Calculated properties

gamma-Si3N4 (space group Fd-3m) / MS2 (remark: doubtful: it includes the strain energy of another functional's geometry) / energy relative to the P63/m structure: 107.5 meV/atom